α-cristobalite SiO2(101) with 4.9 single silanols per nm², band of the Hf-O stretch of O bonded to Hf and In (mixed with the motion of the slab's own bonds; one mode per cell) at the reacting site after the step Hf-O-H* + InMe3 → Hf-O-InMe2* + CH4 (earlier: HfCl4 binds at O-H and loses Cl as HCl, then H2O replaces the grafted group's Cl with OH, releasing HCl (three times)), 1.6 nm² cell
functional: rev-vdW-DF2
remark: such values missed their lab check in r2SCAN+rVV10; the product may have lower forms; less sure, as it couples to atoms that were held
wave number (harmonic): 659 cm-1